First-principles data

non-crystalline In–Ga–Zn oxide with [In]:[Ga]:[Zn] = 3:2:1, O atom (bonded to 2 In and 1 Zn; 3.50 Å from the defect) at interstitial H (charge -1; as a hydroxyl; nearest metals Zn at 2.2 Å, Zn at 2.4 Å, Zn at 2.5 Å, In at 3.0 Å and In at 3.1 Å) by LAK on r2SCAN geometries (remark: such values missed their lab check; a learned potential made the glass; the structure isn't a minimum in HSE06; it may ionize in a larger cell; metals trap two of the electrons, and in HSE06 such forms are almost never as stable as charge +1) -> ¹⁷O QCC (C_Q) 4.94 MHz
amorphous Ga-Zn oxide (Ga:Zn = 5:1), O atom (bonded to 2 Ga and 1 Zn at 1.84 to 2.10 Å), defect-free, quenched sample 7 by r2SCAN with semicore states (remark: such values missed their lab check; a learned potential made the glass) -> ¹⁷O QCC (C_Q) 4.96 MHz
non-crystalline In–Ga–Zn oxide with [In]:[Ga]:[Zn] = 1:4:1, O atom (bonded to 1 In, 1 Ga and 1 Zn at 1.83 to 2.05 Å), undefected host, quenched structure no. 5 by LAK on r2SCAN geometries (remark: such values missed their lab check; a learned potential made the glass) -> ¹⁷O QCC (C_Q) 3.64 MHz
amorphous indium zinc oxide with an atomic In:Zn ratio of 1:2, O atom (bonded to 2 In and 3 Zn; 3.10 Å from the defect) at an O vacancy (charge 0; the missing O was bonded to 2 In and 2 Zn; nearest metals Zn at 1.5 Å, Zn at 1.6 Å, In at 2.3 Å, In at 2.6 Å and Zn at 2.9 Å) by LAK on r2SCAN geometries (remark: such values missed their lab check; a learned potential made the glass; the sign means little, as η is near 1) -> ¹⁷O QCC (C_Q) -1.80 MHz